| compound | space group | case | theory | ΔV/V_0 [%] |
|---|---|---|---|---|
| tetragonal MnBaSb2 | #139 | P = 0.5 GPa | PBE | -1.292 |
| tetragonal VTaO5 | #107 | P = 8 GPa | PBE | -5.396 |
| Ni2In-type InCu2 | - | P = 7.5 GPa | r2SCAN | -5.475 |
| tetragonal ordered Sn0.125Ge0.125Si0.75 | #111 | P = 1.5 GPa | PBE | -1.891 |